At the hybrid DFT (HSE06) level, Al on Si's site next to a vacancy of C in 4H-SiC (space group P63mc) (remark: another spin is within 0.1 eV) shows a total magnetic moment in charge state -1 of 0 μ_B.
At the hybrid DFT (HSE06) level, Sn on Ga's site next to Zn on Ga's site in β-Ga2O3 (space group C2/m) shows a total magnetic moment in charge state +2 of 2 μ_B, a total magnetic moment in charge state +1 of 1 μ_B and a total magnetic moment in charge state 0 of 0 μ_B.
According to hybrid DFT (HSE06), an oxygen–hafnium divacancy in ferroelectric orthorhombic HfO$_{2}$ (remark: the host may rearrange around v_Hf–v_O(+2); a lower state of v_Hf–v_O(+2) may be missing) has a total magnetic moment in charge state +2 of 0 μ_B.
According to hybrid DFT (HSE06), a gallium antisite on the zinc site adjacent to a gallium antisite on the zinc site in monoclinic InGaZnO$_{4}$ (space group P2/m) (ordered arrangement of the alloy atoms) has a total magnetic moment in charge state +2 of 0 μ_B.
At the hybrid DFT (HSE06) level, substitutional titanium on the zirconium site adjacent to substitutional nitrogen on the oxygen site in monoclinic ZrO$_{2}$ (space group P2$_{1}$/c) (remark: N_O–Ti_Zr(+7) may not be converged) shows a total magnetic moment in charge state +7 of 0 μ_B.
At the hybrid DFT (HSE06) level, substitutional titanium on the aluminum site adjacent to substitutional carbon on the aluminum site in sapphire (Al$_{2}$O$_{3}$) shows a total magnetic moment in charge state +2 of 0 μ_B.
At the hybrid DFT (HSE06) level, the antimony–vacancy pair (E center) in c-Si (remark: another spin is within 0.1 eV) shows a total magnetic moment in charge state +1 of 0 μ_B, a total magnetic moment in charge state 0 of 1 μ_B and a total magnetic moment in charge state -1 of 0 μ_B.
According to hybrid DFT (HSE06), hydrogen at an interstitial site adjacent to substitutional fluorine on the oxygen site in rutile GeO$_{2}$ has a total magnetic moment in charge state +2 of 0 μ_B.
According to hybrid DFT (HSE06), the oxygen vacancy adjacent to substitutional silicon on the hafnium site in monoclinic ordered Hf$_{0.5}$Zr$_{0.5}$O$_{2}$ (space group Pc) (ordered arrangement of the alloy atoms) has a total magnetic moment in charge state +2 of 0 μ_B, a total magnetic moment in charge state 0 of 0 μ_B, a total magnetic moment in charge state -1 of 1 μ_B and a total magnetic moment in charge state -2 of 0 μ_B.
According to hybrid DFT (HSE06), the gallium vacancy adjacent to substitutional boron on the gallium site in hexagonal GaN (remark: B_Ga–v_Ga(+2) can rearrange into a lower defect; the host may rearrange around B_Ga–v_Ga(+2); B_Ga–v_Ga can rearrange into a lower defect; another spin is within 0.1 eV) has a total magnetic moment in charge state +2 of 1 μ_B.
At the hybrid DFT (HSE06) level, the aluminum vacancy adjacent to substitutional silicon on the aluminum site in wurtzite AlN (remark: another spin is within 0.1 eV) shows a total magnetic moment in charge state +2 of 0 μ_B and a total magnetic moment in charge state +1 of 3 μ_B.
According to hybrid DFT (HSE06), N on Ge's site next to a vacancy of Ge in diamond-cubic Ge (space group Fd-3m) (remark: another spin is within 0.1 eV) has a total magnetic moment in charge state -1 of 0 μ_B.